DFT results

Compound	Symmetry	Case	Theory	Remark	Result
amorphous SiO₂ surface with 4.1 OH groups per nm²	-	band of the Si-O stretch of OH bonded to Si (mixed with the motion of the slab's own bonds; 3 modes per cell) at the reacting site before the step O-H* + SiMe3Cl → O-SiMe3* + HCl, in-plane cell area of 1.5 nm²	r2SCAN+rVV10	such values missed their lab check in r2SCAN+rVV10; one small patch, and a learned potential made the glass	minimum harmonic wavenumber among the band's modes 933 1/cm; ν̃_harm of the band's highest-wavenumber component 978 1/cm; harmonic frequency (E ⊥ surface) 965 1/cm; harmonic frequency for in-plane polarization 946 1/cm
amorphous CaMgSi2O6	-	reaction Si-O + H2O → Si-OH + H-O of one molecule with one Si-O bond, at one 1.62 Å bond picked as typical, with the attacked Si bonded to 4 O, and the leaving O to 1 Si and 2 Ca at angles of 94° and 108° to the bond	r2SCAN+rVV10	barely checked against measurements; a learned potential made the glass; other bonds change too; probably about 0.2 eV too low, to judge by coupled cluster on molecules; the search is unsure in glasses with a metal; the highest of 2 saddles; includes the molecule's move from another atom, where it may react more easily; a higher saddle may lie on the way	ETS − E(lowest state of the molecule beside the bond) 1.11 eV
low-k OSG Si-C scission by F⁻(aq) with NH₄⁺(aq) (cluster model Si(OH)₃-CH₃)	-	3 further explicit waters, etchant at 1 mol/L, its parts already together, an alternative to the lowest path found, dissociative path	LC-ωPBE-D3(BJ)/SMD//B3LYP-D4	this method missed its lab check; rough, as a constrained structure stands in for a saddle	activation free energy at 25 °C (largest rise from the reactants or any earlier minimum) 200.4 kJ/mol
Si	-	substitutional Au atom (Au_Si), charge +1, spin 1, about Cs symmetry, nucleus: Si with 4 Si at 2.35 to 2.36 Å, 5.91 Å from the atom with the most spin, mean of 3 alike	HSE06 hybrid DFT	the ground state is unsure; the isotropic part lacks core polarization	isotropic part of the ²⁹Si hyperfine tensor -7.94 MHz; anisotropic part b of the silicon-29 hyperfine interaction (where A∥ = a + 2b) -2.31 MHz
2H-WS₂	-	substitutional Nb impurity at the W site (Nb_W), 2H polytype, at the measured lattice, charge -1, atom: W with 6 S at 2.40 Å, 3.2 Å from the defect	r2SCAN meta-GGA	-	W Bader charge q (ground state) 1.33 e; Δq_Bader(W) relative to the pristine bulk -0.03 e
gas-phase reaction SiCl4(NH2Me) → SiCl4 + MeNH2	-	-	PBE0-D3(BJ)	not checked against measurements	bond dissociation enthalpy, ΔH_298 26.4 kJ/mol; reaction entropy at 298 K and 1 bar 156 J/(mol K)
periodic bulk crystal of ScF₃	Pm-3m	etch reaction ScF3(s) + 3 HI(g) → ScI3(g) + 3 HF(g)	ωB97M-V//r2SCAN+rVV10	only r2SCAN+rVV10 has a lab check's verdict	overall energy of reaction per atom etched 4.52 eV
self-trapped holes (a peroxide at charge +2) in amorphous InGaZnO4 of low density (5.53 g/cm³)	-	mean over sites at the top of the valence band, Fermi level at the conduction band minimum, against the perfect film	HISS	a learned potential made the glass; not checked against measurements, and a related check on crystals missed	formation energy in charge state +2 4.52 eV
isolated slab with 4 metal-atom layers built from bulk P21/c HfO₂ in the (001) orientation	-	after adsorption of 2 H₂O per 26 Å² on each of the two surfaces	HSE06 on r2SCAN+rVV10 geometries	not checked against measurements; sensitive to the arrangement of H	size of the vacuum-level shift from one face to the other 0.01 eV; change in ionization potential relative to the bare film (from the bulk VBM, averaged over both surfaces) -1.53 eV
supported W_4 cluster on surface-fluorinated α-Al₂O₃(0001) carrying 15.3 bridge-bonded F atoms/nm²	-	best structure from the search, no reaction with the substrate	rev-vdW-DF2	the same calculation in r2SCAN+rVV10 missed its lab check	binding energy per atom relative to isolated adatoms (positive = bound) 4.07 eV; energy to remove one atom from the cluster as an isolated adatom 5.62 eV; excess energy per atom relative to the bulk metal 4.51 eV; binding energy per atom relative to free atoms (positive = bound) 4.22 eV; energy cost of dividing into two surface-bound clusters with 2 and 2 atoms 5.94 eV
aqueous cleavage of the Sn-O bond of Sn(OH)3-OIn(OH)2(H2O) (a cluster model of an oxide of In, Ga, Zn or Sn, such as IGZO or ITO) by HCl	-	3 additional explicit water molecules, 1 M preassociated etchant, incoming ligand binds to the metal first	ωB97M-V/SMD//B3LYP-D4	this method missed its lab check; the change with temperature is unreliable; the metal has fewer neighbors than in many solids, so may react far more easily than its film; the metal may hold too few waters; ωB97M-V's barriers on metals are below measured ones; forms with a further bridge, which can be much lower, were left out	activation free energy at 80 °C (largest rise from the reactants or any earlier minimum) 64.8 kJ/mol; decadic logarithm of the Eyring–Polanyi rate per bond in s⁻¹ at 80 °C with the pre-formed etchant complex at 1 mol dm⁻³ 3.3
oxygen-doped wurtzite Al₀.₆₇Sc₀.₃₃N (12.5% of the anion sites) with 4.17% compensating cation vacancies	-	cell and ions relaxed to zero stress, single Al₃₀Sc₁₆N₄₂O₆ SQS cell	HSE06 hybrid DFT	-	static dielectric constant perpendicular to c at fixed strain 8.86; static dielectric constant along c at fixed strain 12.73
clean Ru(0001)	-	reaction [C6H6N]* + Ru(PhEt)(Et-chd) → [C6H6N]Ru(PhEt)* + Et-chd (Ru(PhEt)(Et-chd) = (1-ethyl-1,4-cyclohexadiene)(ethylbenzene)ruthenium) at a full inhibitor layer of aniline (bound by aniline → C6H6N* + ½ H2; 1.9 per nm²), cell footprint 1.57 nm², gas pressure set to 10 Pa	transition-state theory on r2SCAN+rVV10	not checked against measurements; a spectator ligand has slipped on or left its metal; from a constrained structure, not a true saddle; the true top may be higher; with estimated vibrations	log10 of the site-normalized net reaction rate in s⁻¹ at 150 °C, with competing channels neglected -5.0; log10 of the site-normalized net reaction rate in s⁻¹ at 250 °C, with competing channels neglected -4.1; log10 of the site-normalized net reaction rate in s⁻¹ at 350 °C, with competing channels neglected -3.4
MgO	-	C interstitial defect (Cᵢ), defect conc. 1E20/cm³, zero charge, 2 unpaired e⁻	HSE06 (partly with r2SCAN force constants) + T-matrix and Boltzmann transport	the same calculation in r2SCAN missed its lab check; leaves out scattering by the defect's spin or reorientation	κL (300 K, massless defect, IFC perturbation only) 39.6 W/m-K
a free-standing (100) film of 6 cation layers cut from rutile (P42/mnm) TiO2	-	2×2 cell, with 1 H2O taken up on each face per 54 Å² cell	PBEsol on r2SCAN+rVV10 geometries	the same calculation in r2SCAN+rVV10 missed its lab check	surface energy σ (mean of both faces, relative to the crystal and free H2O at 0 K) 0.48 J/m^2; total-energy change on adsorption per H₂O added to the pristine slab (negative if stabilizing) -1.139 eV
OH-terminated amorphous Ta₂O₅ (4.7 OH nm⁻²)	-	reaction O-H* + RuCpEt(CO)2 → O-Ru(C5H5)(CO)2* + C2H6 (RuCpEt(CO)2 = dicarbonyl(cyclopentadienyl)(ethyl)ruthenium), cell footprint 1.27 nm², gas pressure set to 10 Pa	transition-state theory on HSE06-D3(BJ)//r2SCAN+rVV10	not checked against measurements; one patch of a glass that a learned potential made; the slab has a lower form	Arrhenius activation energy for desorption of the gaseous product at 250 °C 0.18 eV; log10 k_des (k_des in s⁻¹) for the gaseous product at 250 °C 12.2